Calculations on Al₂V₂O₇ (001) in C2/c (9.7 Å film) with HSE yield an E_vac − E_CBM of 4.59 eV.

With r²SCAN, we obtain for neutral V_S (site 1 of 3) in Zn₆S₃SeTe₂ in Cm (24-atom cell) an average outward displacement of the defect's nearest neighbors of -0.045 Å and a maximum change in position of a host atom of 0.691 Å.

With PET-OMAD-S (machine-learned potential), we obtain for I_Se (site 3 of 3) in CdZn₂Se₃ in Cc (1 in 18) a substitution energy E_sub of 0.62 eV.

With HSE, we obtain for Ti₆CoSe₂ in P6̄2m (remark: doubtful: it includes the strain energy of another functional's geometry) a formation energy of -0.67 eV per atom.

Calculations on YSc₂Hf₃Ir₆ in Immm with r²SCAN yield a cell volume per atom of 17.5 Å^3/atom.

With HSE, we obtain for GaAlBAs₃ (100) in Imm2 (11.3 Å film) a calculated E_g of 0.53 eV.

With r2SCAN+rVV10, we obtain for MoCoGa (100) in I4mm (11.0 Å film) (remark: doubtful: it includes the strain energy of another functional's geometry) a surface formation energy of 2.84 J/m2.

Calculations on neutral V_Ca in CaCuAl in I4/mmm (30-atom cell, from the pure elements) with HSE (remark: doubtful: it includes the strain energy of another functional's geometry) yield a defect formation energy of 2.67 eV.

Calculations on MgPbBr4 in P2/m with r2SCAN+D3(BJ) yield a calculated widest band gap in the vicinity of the Fermi level of 3.335 eV and a calculated gap between the highest occupied and lowest unoccupied levels of 3.335 eV.

With GGA-PBEsol, we obtain for Co₄AlB in I422 a cell volume per atom of 9.9 Å^3/atom.

With r2SCAN+D3(BJ)-ATM, we obtain for neutral Hᵢ in ordered ScAs₀.₂₅Sb₀.₇₅ in Cmmm (32-atom cell) (remark: doubtful: the average over energy may be far from the value at the Fermi level itself, and can even change the other way) a density of electronic states g(E) within roughly 0.4 eV on either side of the Fermi level of 0.183 states/eV per atom.

With MS-B86bl, we obtain for Y₂ZrRh₃ (101̄0) in P3̄m1 (16.3 Å film) (remark: doubtful: it includes the strain energy of another functional's geometry) a surface formation energy of 1.32 J/m2.

With r²SCAN, we obtain for In4SnTe5 in I4/mmm a density of electronic states g(E) within roughly 0.2 eV on either side of the Fermi level of 0.481 states/eV per atom.

Calculations on Fe substituting for Ag in AgNCO in R-3 (1 in 6) with r²SCAN yield a net magnetic moment of the simulation cell (spin only) of 3 μB and a highest spin magnetic moment among all atomic sites of 2.754 μB.

With PET-OMat-S (machine-learned potential), we obtain for Cu₂HgSiSeTe₃ (010) in Cm (12.8 Å film) (remark: doubtful: the cells may differ in a second way, such as a distortion that only some of them made, so their differences needn't come from the stated change) a surface formation energy of 0.38 J/m2.

With optB88-vdW, we obtain for Sn substituting for Al in BaZn3Al4 in P4/mmm (1 in 16) a density of electronic states g(E) within roughly 0.4 eV on either side of the Fermi level of 0.335 states/eV per atom.

With r²SCAN, we obtain for Ba₆IrPt in R3̄ a formation energy of -0.37 eV per atom.

Calculations on ordered Ba₀.₅Ca₀.₅PtGa (112̄0) in P3̄m1 (8.8 Å film) with r2SCAN+D3(BJ) yield a calculated E_g of 0.00 eV.

With r2SCAN+SOC, we obtain for Sc_Zr (3-fold site) in Zr₃AlC₂ MAX phase in P6₃/mmc (4.17% Sc) a density of electronic states g(E) within roughly 0.4 eV on either side of the Fermi level of 0.282 states/eV per atom.

With HSE03, we obtain for HfTi₂NbN₄ in P4mm a density of electronic states g(E) within roughly 0.4 eV on either side of the Fermi level of 0.335 states/eV per atom.

Calculations on Ti₂TaBi (110) in P4/mmm (12.3 Å film) with r²SCAN yield a surface formation energy of 1.29 J/m2.

With r²SCAN, we obtain for Cd_In in Y₃Co₃In in Cmcm (1 in 6) a density of electronic states g(E) within roughly 0.4 eV on either side of the Fermi level of 0.841 states/eV per atom, a DOS spin polarization near E_F of -26.57 %, a net magnetic moment of the simulation cell (spin only) of 12.86 μB and a highest spin magnetic moment among all atomic sites of 1.312 μB.

Calculations on neutral V_Pd (site 2 of 4) in Pd₉Cu₂Bi in P4/mmm (24-atom cell, from the pure elements) with r²SCAN yield a defect formation energy of 1.18 eV.

With HSE, we obtain for Y₄N₃ in Pm3̄m a density of electronic states g(E) within roughly 0.4 eV on either side of the Fermi level of 0.288 states/eV per atom.

Calculations on Sn₃PtTe₈ in P3̄m1 with SG4 yield a formation energy of -0.22 eV per atom.

With PET-OMat-S (machine-learned potential), we obtain for Nb₈Ge in Fmmm a cell volume per atom of 18.0 Å^3/atom.

Calculations on Bi_Ge in BaZrGeO₅ in C2/c (1 in 4) with HSE yield a cell length a of 7.277 Å, a b lattice parameter of 9.662 Å, a length of lattice vector c of 7.760 Å, an average nearest-neighbor distance at the 4-coordinate dopant site of 2.086 Å and an atomic volume change ΔΩ/Ω_0 of 3.639 %.

With r2SCAN+D3(BJ)-ATM, we obtain for ZrTi3C2 in P-3m1 a density of electronic states g(E) within roughly 0.4 eV on either side of the Fermi level of 0.770 states/eV per atom.

With rVV10, we obtain for a sheet of InS in R3̄m (1 layer) an average electron effective mass of 0.23 m_0.

Calculations on Ti₂CoIrRh₂ in P2/c with HSE (remark: doubtful: it includes the strain energy of another functional's geometry) yield a formation energy of -0.60 eV per atom.

Calculations on Rh₆Zn₅B (001) in Immm (12.2 Å film) with HISS yield a density of electronic states g(E) within roughly 0.2 eV on either side of the Fermi level of 0.324 states/eV per atom.

With r²SCAN, we obtain for Ti2Ge in P4/nmm a density of electronic states g(E) within roughly 0.4 eV on either side of the Fermi level of 0.851 states/eV per atom.